Calculations on Y4Pd2Zn [R-3m] with DFT-r2SCAN yield a principal EFG component V$_{zz}$ at the Pd site of 0.23 ×10²¹ V/m², a Pd-site field-gradient asymmetry parameter of 0.00, an absolute value of eQV_zz/h at the palladium nucleus of 3.70 MHz, a max. NQR freq. (Pd) of 1.11 MHz, a principal EFG component V$_{zz}$ at the Zn site of 0.29 ×10²¹ V/m² and a Zn-site field-gradient asymmetry parameter of 0.00.
Calculations on V$_2$FePt$_2$ [C2/m] with DFT-r2SCAN yield a hyperbolic bandwidth of 0.00 eV and an average imaginary part of the interband relative permittivity (800–2500 nm) of 49.
With DFT-r2SCAN, we obtain for BaIrCuAl$_5$ [Imm2] a principal EFG component V$_{zz}$ at the Ba site of 10.2 ×10²¹ V/m², a Ba-site field-gradient asymmetry parameter of 0.55, an absolute value of eQV_zz/h at the barium nucleus of 57.9 MHz, a max. NQR freq. (Ba) of 30.4 MHz, a principal EFG component V$_{zz}$ at the Cu site of 0.81 ×10²¹ V/m² and a Cu-site field-gradient asymmetry parameter of 0.53.
Calculations on Sr$_2$Pd$_3$AuGe$_4$ [P$\bar{4}$m2] with DFT-r2SCAN yield a σ$_{abs}$/V for a small spherical nanoparticle in water at λ = 400–700 nm of 35 μm²/μm³ and a σ$_{abs}$/V for a small spherical nanoparticle in water at λ = 700–1350 nm of 4.4 μm²/μm³.
With r²SCAN+rVV10, we obtain for C$_{18}$H$_{16}$N$_2$O$_4$ [P$\bar{1}$] an energy above the ground-state hull of 213 meV per atom, a cohesive energy (E$_{coh}$) of 5.13 eV atom⁻¹ and a mass density of 1.47 g/cm3.
With DFT-r2SCAN, we obtain for La$_2$RhPtSi$_4$ [Amm2] a net magnetic moment μ of 0.09 μB/atom.
With DFT-r2SCAN, we obtain for K2ThRe2N6 [C2/m] an avg. Bader charge (K) of 0.84 e, an avg. Bader charge (Th) of 2.67 e, an avg. Bader charge (Re) of 1.80 e and an avg. Bader charge (N) of -1.32 e.
Calculations on AcCuSeS [P2$_1$/c] with DFT-r2SCAN yield an avg. Bader charge (Cu) of 0.36 e, an avg. Bader charge (Ac) of 2.03 e, an avg. Bader charge (Se) of -1.08 e and an avg. Bader charge (S) of -1.30 e.